Calculated properties

Compound, Symmetry, Case, Functional, Result
GdHO (gadolinium hydride oxide), F-43m, -, "r²SCAN+U ΔSCF, scaled to measurement", estimated energy of Ce³⁺'s lowest 4f-5d absorption 2.49 eV
CaSnF6, R-3, "(01-12) surface, against: CdTe", "HSE06, as a correction to r²SCAN", ionisation energy by HSE06 11.83 eV; electron affinity by HSE06 3.69 eV
BaPd4Al2Si2, P4/mmm, (001) face, DFT-r2SCAN, work function 1.7 eV
Hg2Mo3I8, P-1, -, r²SCAN+rVV10, bulk modulus 15 GPa
Zr7As8, Fm-3m, (100) face, DFT-r2SCAN, surface energy 0.7 J/m²
WMoCo2B2, Pmn21, "(001) surface, no spin", DFT-r2SCAN, surface energy 3.8 J/m²
GaRh3O6, R-3, "(10-14) face, on: cation", DFT-r2SCAN, adsorption energy of H2O on a metal or metalloid ion -1.46 eV; adsorption energy of NH3 on a metal or metalloid ion -1.97 eV; adsorption energy of H2O on a metal or metalloid ion less that of NH3 0.52 eV
NaB6, Pm-3m, (111) surface, RPBE, adsorption energy of whole N2 in RPBE -0.06 eV
Yb2NiZnSn2, Pmc21, -, DFT-r2SCAN, density 9.16 g/cm³; energy above competing phases 19 meV/atom; cohesive energy 3.36 eV/atom; states at Fermi level 0.81 per eV per atom
Pt2GeSi, P21/c, (100) face, DFT-r2SCAN, surface energy 0.8 J/m²
Li2LuYTe4, P2/m, -, DFT-HSE06, calculated band gap 1.1 eV
Mg2Zn2Ta2O9, P-3c1, -, DFT-r2SCAN, hole self-trapping energy 0.42 eV; depth of the self-trapped hole's level 1.24 eV
ScZr2N2, R-3m, (01-18) face, r²SCAN+rVV10, surface energy 1.9 J/m²
2H-vanadium(IV) selenide, -, -, r²SCAN+D4, "barrier to sliding 1.28 meV/Å²; barrier to sliding, at the harder gap if there are two 1.28 meV/Å²"
Li9Ti20N30, C2/m, -, DFT-r2SCAN, formation energy -1.6 eV per atom
MgScGaO4, P2/m, -, DFT-HSE06, calculated least direct gap 4.95 eV; calculated band gap with spin-orbit coupling 4.95 eV; density 4.30 g/cm³; energy above competing phases 19 meV/atom
CrSn6Ge6Te13, R3, (21-31) face, DFT-r2SCAN, surface energy 0.2 J/m²
Li4Bi3SbSe8, R-3m, -, r²SCAN+rVV10, magnetic moment 0.0 μB per atom
ScHf8TiN12, P-1, -, DFT-r2SCAN, density 10.34 g/cm³; energy above competing phases 20 meV/atom; cohesive energy 7.23 eV/atom; states at Fermi level 0.18 per eV per atom
Ta5MoTe4, Cmmm, -, DFT (LDA), magnetic moment 0.0 μB per atom
Ni8GaAl, R-3m, -, DFT-r2SCAN, magnetic moment 0.3 μB per atom
MgCdSi2P4, I-4, -, r²SCANh, volume 21 Å³ per atom
Zn, Fm-3m, -, DFT-r2SCAN, magnetic moment 0.0 μB per atom
CsTaWN4, P63, -, r²SCAN+rVV10, magnetic moment 0.0 μB per atom
BaSi(PO4)N, P3221, -, r²SCAN+rVV10, density 3.98 g/cm³; energy above competing phases 140 meV/atom; cohesive energy 5.90 eV/atom
γ-copper divanadate, -, -, r²SCAN+U+rVV10, formation energy -1.8 eV per atom
NaGdMg2(BF4)8, C2/m, -, r²SCAN+rVV10, density 3.02 g/cm³; energy above competing phases 31 meV/atom; cohesive energy 5.31 eV/atom
Tl2Hf2O5, P-1, -, DFT-r2SCAN, formation energy -2.7 eV per atom
Ni9Rh3SnSb8Te7, P3m1, -, DFT-r2SCAN, calculated band gap 0.0 eV
PbF3, Cmme, -, r²SCAN+rVV10, formation energy -2.3 eV per atom
PtZn3, Pmmn, (010) face, DFT-r2SCAN, work function 4.8 eV
BaYCuS3, Cmcm, -, DFT-HSE06, calculated least direct gap 2.37 eV